compound  symmetry  system  functional  remark  result
beta-gallium sesquioxide  C2/m  Nb incorporated on the Ga sublattice, Ga site surrounded by 6 O atoms averaging 2.00 Å away, m_tot(q = +2) = 0 μB, m_tot(q = +1) = 1 μB  HISS  such values missed their lab check  reorganisation energy λ for q = +2, starting at the q = +1 equilibrium geometry 1.16 eV; dimensionless Huang–Rhys coupling constant S for the defect relaxing in charge state +2 from its charge +1 geometry 22; ħω_eff, charge state q = +2, along the +2/+1 configuration coordinate 46 meV; reorganisation energy λ for q = +1, starting at the q = +2 equilibrium geometry 1.20 eV; dimensionless Huang–Rhys coupling constant S for the defect relaxing in charge state +1 from its charge +2 geometry 23; ħω_eff, charge state q = +1, along the +2/+1 configuration coordinate 46 meV
WF₆ adsorbate on a tetragonal WSi₂(112) slab with Si termination and a pre-existing W adlayer of 18.5 atoms nm⁻²  -  slab area 1.24 × 10⁻¹⁴ cm² per cell  r2SCAN+rVV10//rev-vdW-DF2  the same calculation in rev-vdW-DF2 missed its lab check on clean surfaces; an adsorbed state may be short-lived; it may split as it lands; the layer is metastable; it binds differently on the clean surface  adsorption energy relative to that on the clean surface (positive = destabilized) -4.23 eV
SiO2 on 4H-SiC(1-100)  -  O vacancy (charge 0; 2.6 Å into the amorphous SiO2 from the interface; nearest its centre are Si at 1.2 Å, Si at 1.4 Å and O at 2.2 Å) in a stack  PBEsol on HSE06 geometries  atoms' shifts narrowly missed their lab check; one small model of the interface  initial-state O 1s BE with the defect minus that without it, for one atom 2.6 Å from the defect center 0.03 eV; initial-state O 1s BE with the defect minus that without it, for one atom 2.8 Å from the defect center 0.10 eV; initial-state C 1s BE with the defect minus that without it, for one atom 2.8 Å from the defect center 0.14 eV; average initial-state Si 2p BE shift due to the defect for 2 atoms 3.5 Å from its center 0.01 eV; initial-state O 1s BE with the defect minus that without it, for one atom 3.5 Å from the defect center 0.04 eV; initial-state C 1s BE with the defect minus that without it, for one atom 3.6 Å from the defect center -0.06 eV
aluminium antimonide (AlSb)  -  Cu interstitial, charge state +1, free-carrier scattering neglected, defect concentration 1 × 10²⁰ cm⁻³  PBEsol (partly with r2SCAN force constants) + T-matrix and Boltzmann transport  the same calculation in r2SCAN missed its lab check on dopants that give free carriers; the defect's scattering is probably a little low; rough, as an atom is too loosely held to be harmonic  κ_L at 200 K 34.4 W/mK; κ_L at 400 K 18.7 W/mK; κ_L at 600 K 12.6 W/mK